## InGeSe in R-3m, no. 166, conduction electrons
r²SCAN with spin–orbit coupling results
remark: The undoped crystal's own electrons and holes change the coefficient by 10 μV/K or more up to 10¹⁸ per cm³ at 900 K, and the second set's often at heavier doping and lower temperature too. Those values hang on the gap, and on giving electrons and holes the same relaxation time. r2SCAN usually makes a gap too narrow. HSE06 gives these bands a gap of 0.72 eV
maximum S²σ/τ at 600 K for abs(S) ≥ 100 μV/K: 2.6 ×10¹⁰ W/(m K² s)

## MnMg4Se5 in I-4, no. 82
r²SCAN+rVV10 and HSE06 results
elastic constant C11: 69.5 GPa
elastic constant C12: 40.2 GPa
elastic constant C13: 45.6 GPa
elastic constant C33: 64.0 GPa
elastic constant C44: 24.3 GPa
elastic constant C66: 18.9 GPa

## Ba2Ni3O8 in C2/m, at 300 K
r²SCAN+U results
median phonon MFP for thermal transport: 44 nm
median v_g of heat-carrying phonons: 2.8 km/s
median lifetime of the phonons responsible for heat conduction: 15 ps

## NbAlO4 in P2/c, no. 13, conduction electrons
HSE06 with spin–orbit coupling results
thermopower at 600 K for a doping level of 1e+18 cm⁻³: -725 μV K⁻¹
thermopower at 600 K for a doping level of 1e+19 cm⁻³: -527 μV K⁻¹
thermopower at 600 K for a doping level of 1e+20 cm⁻³: -333 μV K⁻¹
thermopower at 600 K for a doping level of 1e+21 cm⁻³: -165 μV K⁻¹

## CsH2AsO4 in Fdd2, no. 43, hole carriers
HSE06 with spin–orbit coupling results
remark: The holes are so heavy that they may hop rather than move in bands, which the calculation assumes
thermopower at 300 K for a doping level of 1e+18 cm⁻³: 765 μV K⁻¹
thermopower at 300 K for a doping level of 1e+19 cm⁻³: 566 μV K⁻¹
thermopower at 300 K for a doping level of 1e+20 cm⁻³: 369 μV K⁻¹
thermopower at 300 K for a doping level of 1e+21 cm⁻³: 179 μV K⁻¹

## SnHgRb2Te4 in I-42m, no. 121
r²SCAN and r²SCAN+rVV10 results
highest LO frequency of the IR-active modes: 196 cm-1

## Ca2Ba2P2S in I4/mmm, no. 139, conduction electrons
HSE06 with spin–orbit coupling results
thermopower at 300 K for a doping level of 1e+18 cm⁻³: -384 μV K⁻¹
thermopower at 300 K for a doping level of 1e+19 cm⁻³: -197 μV K⁻¹
thermopower at 300 K for a doping level of 1e+20 cm⁻³: -66 μV K⁻¹

## Sr2OTe in P4/nmm, no. 129, for T = 300 K
r²SCAN+rVV10 results
phonon frequency at 50% of cumulative κ_lat (grain size 100 nm): 68 cm-1
phonon frequency at 90% of cumulative κ_lat (grain size 100 nm): 162 cm-1

## Na3CrCl6 in P-31c
r²SCAN+U results
Cr–Cl nearest-neighbor distance: 2.37 angstrom
Na–Cl nearest-neighbor distance: 2.75 angstrom

## Li2TeO4 in P4122
r²SCAN results
Li RMS displacement per axis at 298 K: 0.116 angstrom
Te RMS displacement per axis at 298 K: 0.065 angstrom
O RMS displacement per axis at 298 K: 0.085 angstrom

## Ga2NiGeO6 in C2/c, no. 15
r²SCAN+U results
mean onsite force constant of the nickel atoms: 230 N/m
mean onsite force constant of the gallium atoms: 361 N/m
mean onsite force constant of the germanium atoms: 409 N/m
mean onsite force constant of the oxygen atoms: 268 N/m

## K2CdCr2O8·2H2O in P-1, no. 2
r²SCAN results
mean atomic volume: 13.0 Å^3/atom

## Rb3NbO8 in I-42m, no. 121, hole carriers
r²SCAN with spin–orbit coupling results
remark: The holes are so heavy that they may hop rather than move in bands, which the calculation assumes
thermopower at 900 K for a doping level of 1e+18 cm⁻³: 829 μV K⁻¹
thermopower at 900 K for a doping level of 1e+19 cm⁻³: 630 μV K⁻¹
thermopower at 900 K for a doping level of 1e+20 cm⁻³: 432 μV K⁻¹
thermopower at 900 K for a doping level of 1e+21 cm⁻³: 232 μV K⁻¹

## TiSrTeO6 in P312, no. 149
r²SCAN results
remark: signs depend on the cell's orientation
piezoelectric constant d14: 1.3 pC/N
piezoelectric constant d22: 0.2 pC/N

## Sr2SiO4 in Fddd, no. 70
r²SCAN results
highest LO frequency of the IR-active modes: 969 cm-1

## Zn2MoO7Se in P2_1, no. 4
r²SCAN results
remark: signs depend on the cell's orientation
piezoelectric constant e34: -0.07 C m⁻²
piezoelectric constant e36: 0.14 C m⁻²